Compound  Symmetry  Case  Functional  Remark  Result
Mg-Sc-Pd-Au compound Mg3Sc3Pd2Au  P-62m  -  HSE12  -  electronic DOS in a window of about ±0.2 eV centered on the Fermi energy 0.610 states/eV per atom
Cs2TcF6  P-3m1  (11-20) surface, 9.3 Å film  PBEsol  doubtful: the average over energy may be far from the value at the Fermi level itself, and can even change the other way  electronic DOS in a window of about ±0.2 eV centered on the Fermi energy 1.833 states/eV per atom
Mg-Nb-Rh compound Mg4NbRh5  P4/mmm  -  r2SCAN+D3(BJ)  -  ΔH_f -0.53 eV atom⁻¹
calcium indium iridium germanide (CaIn2Ir4Ge4)  I-42m  (100) slab, 10.3 Å film  HSE06  -  calculated band gap E_g 0.00 eV
FeNi5  Pmmm  (110) surface, 6.0 Å film  PBEsol  -  magnetic moment per atom 1.02 Bohr magnetons per atom
CsLaSTe  R3m  neutral Te vacancy, 28-atom cell, from the pure elements  PBEsol  -  E_form 3.65 eV
LiMnPO5  P-1  neutral O vacancy defect (site 4 of 5), 32-atom cell  AM05+U  -  total magnetization of the cell 0.001 Bohr magnetons; largest local spin magnetic moment μ_spin 3.737 Bohr magnetons
Ge5Si(001) surface  C2/m  10.2 Å film, hydrogen-capped  HSE06  -  E_vac − E_CBM 3.19 eV
Al2Si2P3Br3  P31m  free-standing 2D crystal, 1 layer  LDA  doubtful  valence band maximum below the vacuum level 6.37 eV
Ti2Cr2CN3(11-20) surface  R-3m  5.9 Å film  PBEsol  doubtful  calculated band gap E_g 0.00 eV
zirconium palladium antimonide (ZrPd2Sb)  P63/mmc  (10-10) slab, 11.5 Å film  HSE06  doubtful: it includes the strain energy of another functional's geometry  surface energy γ 1.56 J m-2
K3RbCdP2  R3m  -  PBEsol  -  m_e* 0.27 m0
iridium palladium silicide (IrPdSi)  F-43m  neutral interstitial H, 48-atom cell  r2SCAN+D3(BJ)  -  electronic DOS in a window of about ±0.4 eV centered on the Fermi energy 0.319 states/eV per atom
cesium lithium chloride (CsLiCl2)  P4/nmm  -  HSE06  -  ΔH_f -2.03 eV atom⁻¹
hafnium zirconium niobium nitride (Hf3Zr2Nb2N7)  R3m  Bi substitutional on Nb (site 2 of 2), 25% Bi  r²SCAN  -  mean dopant–neighbour distance over the 6 closest atoms 3.048 Å; relative variation of the volume per atom 5.995 %
rubidium terbium zinc telluride (RbTbZnTe3)  Cmcm  neutral Zn vacancy defect, 36-atom cell, from the pure elements  BEEF-vdW  not the ground state; doubtful: it includes the strain energy of another functional's geometry  E_form 2.19 eV